First-principles data

At the r2SCAN+SOC level, Mg5ScPd3Zn3 (space group Imm2) (remark: doubtful: it includes the strain energy of another functional's geometry) shows a mixing energy relative to Sc2PdZn and Mg2PdZn in the Fm-3m structure of 6.004 meV/atom.

At the HISS level, Mg2Sc4Pd3Zn3 (space group Imm2) (remark: doubtful: it includes the strain energy of another functional's geometry) shows a mixing energy relative to Sc2PdZn and Mg2PdZn in the Fm-3m structure of -5.579 meV/atom.